{"compound": "hydroxylated (101) face of α-cristobalite SiO2 with 4.9 OH nm⁻² present as single silanols", "system": "band of the skeletal bend at CH bonded to two C and O (mixed with the skeletal bend at Al bonded to C and three O; rock of CH3 bonded to C; one mode per cell) at the reacting site after the step O-SiMe3* + AlMe2(OiPr) → O-AlMe(OiPr)* + SiMe4 (earlier: SiMe3(NMe2) binds at O-H and loses NMe2 as HNMe2), 1.6 nm² cell", "method": "rev-vdW-DF2", "remark": "not checked against measurements; the product may have lower forms", "out-of-plane IR intensity per cell [km/mol]": 5.6}